DFT results

At the DD-RSH-CAM level, Ag on Mo's site in 2H-MoSe2 (P63/mmc) (remark: a charge may not be stable) shows a ZPL energy for hole capture by the -2 charge state of 1.10 eV, a reorganisation energy λ for hole capture by a centre of charge -2 of 0.10 eV, a mean phonon energy of the q → q + 1 hole-capture transition with q = -2 of 21 meV, a lower limit of the Huang-Rhys parameter for hole capture at q = -2 of 4.7, a classical barrier for nonradiative hole capture in charge state -2 of 2.56 eV and an emission peak energy for radiative hole capture in charge state -2 of 1.00 eV.
According to r2SCAN+rVV10//rev-vdW-DF2, the reaction CH3OH* → CH3O* + H* on Ru(0001) precovered with 1.3 (Cp) per nm² (1.59 nm² cell) (remark: the same calculation in rev-vdW-DF2 missed its lab check on clean surfaces' barriers; any barrier to entering the layer is left out) has an apparent activation energy relative to the gas-phase reactant of -0.16 eV.
According to ωB97M-V//r2SCAN+rVV10, the reaction Hf* + 4 F* + 3 Sn(acac)2(g) → Hf vacancy + HfF(acac)3(g) + 3 SnF(acac)(g) at a top Hf atom (originally bonded to 6 F) on HfF4(-111) facet (1.78 nm² slab cell) (remark: r2SCAN+rVV10 missed its lab check on which materials etch) has a total reaction energy per atom removed of 1.95 eV.
At the PBEsol (partly with r2SCAN force constants) + T-matrix and Boltzmann transport level, chromium substituting for gallium (Cr_Ga) in monoclinic Ga2O3 (octahedral Ga site, charge state +1, 2 unpaired electrons, no free-carrier scattering, 1×10²⁰ cm⁻³, 300 K, RTA) (remark: the same calculation in r2SCAN missed its lab check on dopants that give free carriers; the defect's scattering is probably a little low; leaves out scattering by the defect's spin or reorientation; the change in the bonds probably reaches beyond the atoms calculated; sensitive to a small gap between the defect's levels) shows a phonon frequency f_50 at 50% of the accumulated κph of 2.1 THz and a mean free path below which phonons carry 50% of the heat of 74 nm.
According to r2SCAN+rVV10, an O atom (bonded to C, and to Zn of the surface; accepting an H bond from O) of intact adsorbed acetylacetone (enol) on fluorinated wurtzite ZnO(10-10) with 11.9 F per nm² (adsorbed at an areal density of 0.75/nm²) (remark: the surface is metastable, as it has a lower form; at best metastable, as a reacted form is lower; a bond of the surface opens) has an internuclear distance of the oxygen-carbon bond of 1.29 angstrom, a distance from adsorbate O to the bonded surface Zn atom of 2.00 angstrom, an accepted H-bond length (H···acceptor, O donor) of 1.60 angstrom and a vertical offset Δz from the highest non-H atom of the pre-adsorption surface of 1.2 angstrom.
At the harmonic transition-state theory on RPBE//rev-vdW-DF2 level, the reaction Rh(CH2CHCH2)(CO)2* → Rh(CO)2* + CH2CHCH2* on Rh(111) precovered with 7.9 CO per nm² (1.01 nm² cell) (remark: the barrier may be too high, as the path starts above the reactants' lowest state; the layer rearranges into a higher form than its reference, and a lower one may exist; a lower path may have been missed; may be too fast, as any rise to the separated fragments isn't counted; the reactant is unbound in this method, so this means little) shows a log10 of the forward rate constant in s⁻¹ at 200 °C of 1.8, a log10 of the forward rate constant in s⁻¹ at 300 °C of 4.3 and a log10 of the forward rate constant in s⁻¹ at 400 °C of 6.1.
At the r2SCAN+rVV10 level, wurtzite CaO with 2 Zn on Ca sites in a 16-formula-unit supercell (one quasi-random realization, no residual stress) (remark: not checked against measurements; the wurtzite cell's phonons weren't tested) shows an energy difference from the rocksalt polymorph of 190.1 meV per formula unit.
At the DD-r2SCAN level, Sn on Ga's site next to a vacancy of As in zinc-blende GaAs (F-43m) (net spin 0 μB at charge +2 and 1 μB at charge +1) (remark: one charge is never the lowest (negative U)) shows a transition level ε(2+/+) measured from the VBM of 0.67 eV and a transition level ε(2+/+) measured down from the CBM of 0.68 eV.
According to r2SCAN+rVV10, octafluorocyclobutane adsorbed on Si(111), with one CH3 on each top Si atom (adsorbed without dissociation, 0.87/nm²) (remark: not checked against measurements) has a ΔE_ads (negative means binding) of -0.30 eV.
At the r2SCAN+rVV10 level, I41/amd TiO2 (anatase) as a freestanding (101) slab 6 cation layers thick (unpassivated slab, 2×1 in-plane supercell, 1 Ce in place of Ti per 39 Å², dopants in the second cation plane) (remark: not checked against measurements; the k-mesh can miss a band edge) shows an ionisation energy at the face closer to the dopants of 7.69 eV, an E_vac − E_VBM at the far surface of 7.70 eV, a dopant-side electron affinity of 5.04 eV, an electron affinity (EA) at the face farther from the dopants of 5.05 eV and a calculated E_gap (counting any surface states) of 2.65 eV.
At the r2SCAN meta-GGA level, an O atom (bonded to 1 In and 3 Ga; to 3 Ga without the defect; 2.74 Å from the defect) at interstitial H (charge -1; as H on metal; nearest metals Ga at 1.5 Å, Ga at 2.7 Å, Ga at 2.8 Å, Ga at 2.9 Å and Ga at 3.1 Å) in amorphous oxide of In and Ga in the atomic ratio 1:5 (remark: such values missed their lab check; a learned potential made the glass; usually not the lowest form at this charge) shows an oxygen-17 quadrupolar coupling C_Q of 2.95 MHz and a quadrupolar asymmetry of 0.35.
At the r2SCAN molecular dynamics level, the recoil ejection of Al(OH) from the surface of AlN(0001) with OH on three in four of the top Al atoms and H2O on the rest (T = 0 K, supercell area 1.00 nm², outward normal recoil of the whole Al(OH) species, with its Al atom 2.28 Å deeper than the topmost atom and 3 Al–N bonds to the surface) (remark: not checked against measurements) shows an estimated asymptotic outward kinetic energy of Al(OH) for an initial recoil energy of 13.31 eV of 0.85 eV and an estimated asymptotic outward kinetic energy of Al(OH) for an initial recoil energy of 14.04 eV of 1.41 eV.